DFT results

At the LAK on r²SCAN geometries level, an O atom (bonded to 3 Ga and 1 Zn; 2.43 Å from the defect) at an O vacancy (charge +2; the missing O was bonded to 3 Ga; nearest metals Ga at 2.6 Å, Ga at 2.7 Å, Ga at 2.8 Å, Ga at 3.0 Å and Ga at 3.4 Å) in amorphous GaZnO_x (Ga/Zn = 5/1) (remark: such values missed their lab check; a learned potential made the glass; the sign means little, as η is near 1) shows a ¹⁷O quadrupolar coupling constant C_Q of 4.58 MHz.